DFT results

Q: What does DD-r2SCAN give for the N$_\text{O}$ defect in m-ZrO$_{2}$ (O site with 3 Zr ligands, mean bond length 2.09 Å, net spin moment 0 μB when the charge is +5 and 1 μB when it is +4) (remark: it has rearranged away from the named sites; the host also self-traps holes; such barriers missed their lab check, and real ones can be far lower)?
A: The hole capture barrier E$_{b}$ (classical, CCD, initial charge state q = +4) is 0.03 eV and the Marcus activation energy for hole capture by the defect in charge state +4 is 0.03 eV.

Q: What does HISS give for a V$_\text{Si}$-Ge$_\text{Si}$ pair in 4H-SiC (P6$_{3}$mc, #186) (Si_k–Si_k site pair, M(q = -2) = 2 μ_B, M(q = -3) = 1 μ_B) (remark: the spin is unsure; the pair isn't bound at some charges; from an extrapolated curve; such barriers missed their lab check, and real ones can be far lower)?
A: The classical thermal barrier for electron capture from the 1D configuration-coordinate model, starting charge state -2 is 0.02 eV.

Q: What does DFT-HSE06 give for Os on Ti's site in tetragonal SrTiO3 (I4/mcm) (net spin 0 μB at charge +4 and 1 μB at charge +3) (remark: depends on the cell's size; may include a distortion of the host itself; such barriers missed their lab check, and real ones can be far lower)?
A: The hole capture barrier E$_{b}$ (classical, CCD, initial charge state q = +3) is 0.00 eV.

Task: estimate the DFT-r2SCAN result for Nb on Mg's site in MgO (Fm-3m) (net spin 0 μB at charge +3 and 1 μB at charge +2) (remark: from an extrapolated curve; such barriers missed their lab check, and real ones can be far lower).
Answer: classical thermal barrier for electron capture from the 1D configuration-coordinate model, starting charge state +3 1.48 eV

Q: What does HISS give for a H$_\text{i}$-Ti$_\text{Al}$ pair in w-AlN (spin state with total moment 0 μB for defect charge 0 and 1 μB for defect charge -1) (remark: from an extrapolated curve; such barriers missed their lab check, and real ones can be far lower)?
A: The classical thermal barrier for electron capture from the 1D configuration-coordinate model, starting charge state 0 is 0.66 eV.

Q: What does DFT-r2SCAN give for the Au$_\text{Al}$ defect in α-Al$_{2}$O$_{3}$ (R$\bar{3}$c, #167) (spin state with total moment 2 μB for defect charge 0 and 1 μB for defect charge -1) (remark: from an extrapolated curve; such barriers missed their lab check, and real ones can be far lower)?
A: The classical thermal barrier for electron capture from the 1D configuration-coordinate model, starting charge state 0 is 1.61 eV.

Q: What does DD-r2SCAN give for a V$_\text{O}$-N$_\text{O}$ pair in bixbyite In$_{2}$O$_{3}$ (Ia$\bar{3}$, #206) (overall spin moment 1 μB when the defect charge is +2, 0 μB when it is +1, metastable arrangement when it is +1) (remark: one charge is never the lowest (negative U); such barriers missed their lab check, and real ones can be far lower)?
A: The classical thermal barrier for electron capture from the 1D configuration-coordinate model, starting charge state +2 is 0.13 eV and the non-radiative electron-capture barrier by Marcus theory, starting from charge state +2 is 0.09 eV.

Task: estimate the DD-r2SCAN result for a V$_\text{O}$-Sc$_\text{Hf}$ pair in HfZrO$_{4}$ (Pc, #7) (O site, 2 Hf + 1 Zr neighbours at a mean 2.11 Å, net moment 0 μB at charge +1 and 1 μB at charge 0) (remark: such barriers missed their lab check, and real ones can be far lower).
Answer: classical thermal barrier for electron capture from the 1D configuration-coordinate model, starting charge state +1 0.18 eV and non-radiative electron-capture barrier by Marcus theory, starting from charge state +1 0.13 eV

Q: What does DFT-r2SCAN give for a H$_\text{i}$-Sn$_\text{Si}$ pair in alpha-quartz SiO$_{2}$ (P3$_{2}$21, #154) (spin state with total moment 0 μB for defect charge +1 and 1 μB for defect charge 0) (remark: such barriers missed their lab check, and real ones can be far lower)?
A: The hole capture barrier E$_{b}$ (classical, CCD, initial charge state q = 0) is 0.53 eV and the Marcus activation energy for hole capture by the defect in charge state 0 is 0.28 eV.

Q: What does DD-r2SCAN give for a Si$_\text{N}$-Al$_\text{Si}$ pair in β-Si$_{3}$N$_{4}$ (P6$_{3}$/m, #176) (at the N site with 3 Si neighbors (average distance 1.73 Å), spin moment 1 μB in the +3 charge state and 0 μB in the +2 charge state, with the +2 charge state in a metastable structure) (remark: one charge is never the lowest (negative U); such barriers missed their lab check, and real ones can be far lower)?
A: The hole capture barrier E$_{b}$ (classical, CCD, initial charge state q = +2) is 0.00 eV and the Marcus activation energy for hole capture by the defect in charge state +2 is 0.00 eV.

Q: What does DFT-HSE06 give for the N$_\text{O}$ defect in hexagonal La$_{2}$O$_{3}$ (P$\bar{3}$m1, #164) (spin state with total moment 1 μB for defect charge +2 and 0 μB for defect charge +1) (remark: one charge is never the lowest (negative U); such barriers missed their lab check, and real ones can be far lower)?
A: The classical thermal barrier for electron capture from the 1D configuration-coordinate model, starting charge state +2 is 0.96 eV and the non-radiative electron-capture barrier by Marcus theory, starting from charge state +2 is 0.72 eV.

Task: estimate the DFT-HSE06 result for the Cl$_\text{As}$ defect in zinc-blende GaAs (F$\bar{4}$3m, #216) (spin state with total moment 1 μB for defect charge +1 and 0 μB for defect charge 0) (remark: one charge is never the lowest (negative U); one vibration describes it poorly; such barriers missed their lab check, and real ones can be far lower).
Answer: classical thermal barrier for electron capture from the 1D configuration-coordinate model, starting charge state +1 0.20 eV

Q: What does DFT-r2SCAN give for a Li$_\text{i}$-Sr$_\text{Hf}$ pair in baddeleyite-type HfO$_{2}$ (spin state with total moment 0 μB for defect charge +1 and 1 μB for defect charge 0) (remark: one charge is never the lowest (negative U); the carrier changes its orbital on the way; one vibration describes it poorly; the host also self-traps holes; such barriers missed their lab check, and real ones can be far lower)?
A: The hole capture barrier E$_{b}$ (classical, CCD, initial charge state q = 0) is 1.30 eV.

Task: estimate the HISS result for the Mg$_\text{B}$ defect in cubic BN (spin state with total moment 2 μB for defect charge +1 and 1 μB for defect charge 0) (remark: the carrier changes its orbital on the way; from an extrapolated curve; such barriers missed their lab check, and real ones can be far lower).
Answer: hole capture barrier E$_{b}$ (classical, CCD, initial charge state q = 0) 0.07 eV and Marcus activation energy for hole capture by the defect in charge state 0 0.07 eV

Q: What does DD-r2SCAN give for the Cu$_\text{Hf}$ defect in hafnon (HfSiO$_{4}$) (spin state with total moment 3 μB for defect charge 0 and 2 μB for defect charge -1) (remark: the same atoms are lower as another defect; the spin is unsure; the carrier moves to other atoms on the way, and a lower barrier may exist; such barriers missed their lab check, and real ones can be far lower)?
A: The hole capture barrier E$_{b}$ (classical, CCD, initial charge state q = -1) is 0.19 eV and the Marcus activation energy for hole capture by the defect in charge state -1 is 0.03 eV.

Task: estimate the DD-r2SCAN result for a V$_\text{N}$-Mn$_\text{Ga}$ pair in wurtzite GaN (P6$_{3}$mc, #186) (spin state with total moment 3 μB for defect charge +2 and 4 μB for defect charge +1) (remark: from an extrapolated curve; such barriers missed their lab check, and real ones can be far lower).
Answer: classical thermal barrier for electron capture from the 1D configuration-coordinate model, starting charge state +2 1.50 eV and hole capture barrier E$_{b}$ (classical, CCD, initial charge state q = +1) 0.01 eV

Q: What does DD-r2SCAN give for a V$_\text{Ga}$-S$_\text{O}$ pair in monoclinic Ga$_{2}$O$_{3}$ (CN(Ga site) = 4 O at 1.84 Å on average, CN(O site) = 3 Ga at 1.87 Å on average, total moment 1 μ_B in the 0 charge state and 0 μ_B in the -1 charge state) (remark: the same atoms are lower as another defect; the host also self-traps holes; from an extrapolated curve; such barriers missed their lab check, and real ones can be far lower)?
A: The hole capture barrier E$_{b}$ (classical, CCD, initial charge state q = -1) is 1.89 eV.

Task: estimate the DFT-HSE06 result for the N$_\text{O}$ defect in anatase TiO$_{2}$ (I4$_{1}$/amd, #141) (overall spin moment 0 μB when the defect charge is +1, 1 μB when it is 0, metastable arrangement when it is +1) (remark: one charge is never the lowest (negative U); a lower electronic state was found; such barriers missed their lab check, and real ones can be far lower).
Answer: classical thermal barrier for electron capture from the 1D configuration-coordinate model, starting charge state +1 0.98 eV and non-radiative electron-capture barrier by Marcus theory, starting from charge state +1 1.24 eV

Task: estimate the DFT-r2SCAN result for the V$_\text{Ge}$ defect in α-quartz GeO$_{2}$ (P3$_{1}$21, #152) (overall spin moment 0 μB when the defect charge is 0, 1 μB when it is -1, metastable arrangement when it is 0) (remark: a lower electronic state was found; it has rearranged away from the named sites; one charge is never the lowest (negative U); one vibration describes it poorly; such barriers missed their lab check, and real ones can be far lower).
Answer: hole capture barrier E$_{b}$ (classical, CCD, initial charge state q = -1) 0.02 eV

Q: What does DFT-HSE06 give for an In$_\text{Si}$-Ga$_\text{Si}$ pair in c-Si (spin state with total moment 1 μB for defect charge -1 and 0 μB for defect charge -2) (remark: the pair isn't bound at some charges; from an extrapolated curve; such barriers missed their lab check, and real ones can be far lower)?
A: The hole capture barrier E$_{b}$ (classical, CCD, initial charge state q = -2) is 2.33 eV.

Task: estimate the DFT-r2SCAN result for a V$_\text{Zn}$-Ga$_\text{Zn}$ pair in zincite (ZnO) (spin state with total moment 2 μB for defect charge +1 and 1 μB for defect charge 0) (remark: less sure for a partly filled level; one charge would lose its carrier to a band; from an extrapolated curve; such barriers missed their lab check, and real ones can be far lower).
Answer: classical thermal barrier for electron capture from the 1D configuration-coordinate model, starting charge state +1 1.33 eV

Q: What does DFT-HSE06 give for the F$_\text{Te}$ defect in sphalerite-type CdTe (spin state with total moment 1 μB for defect charge 0 and 0 μB for defect charge -1) (remark: one charge is never the lowest (negative U); it has rearranged away from the named sites; from an extrapolated curve; such barriers missed their lab check, and real ones can be far lower)?
A: The hole capture barrier E$_{b}$ (classical, CCD, initial charge state q = -1) is 0.22 eV.

Q: What does DFT-r2SCAN give for a P$_\text{Ge}$-Bi$_\text{Ge}$ pair in diamond-cubic Ge (spin state with total moment 0 μB for defect charge +2 and 1 μB for defect charge +1) (remark: one charge is never the lowest (negative U); the pair isn't bound at some charges; from an extrapolated curve; such barriers missed their lab check, and real ones can be far lower)?
A: The classical thermal barrier for electron capture from the 1D configuration-coordinate model, starting charge state +2 is 0.21 eV, the non-radiative electron-capture barrier by Marcus theory, starting from charge state +2 is 0.09 eV and the Marcus activation energy for hole capture by the defect in charge state +1 is 0.00 eV.

Task: estimate the DFT-HSE06 result for the Na$_\text{C}$ defect in cubic diamond (C) (spin state with total moment 1 μB for defect charge -2 and 0 μB for defect charge -3) (remark: an unsure charge correction; such barriers missed their lab check, and real ones can be far lower).
Answer: classical thermal barrier for electron capture from the 1D configuration-coordinate model, starting charge state -2 0.93 eV and non-radiative electron-capture barrier by Marcus theory, starting from charge state -2 0.35 eV